Crystal, Case, Theory, Remark, Energy relative to 0.875 rock-salt MgO + 0.125 wurtzite BeO [meV per formula unit]
"(110)-stacked superlattice of MgO and BeO, both in the sodium chloride structure", "period of 7 + 1 cation planes, relaxed to zero stress", DFT-LDA, not checked against measurements, 133.0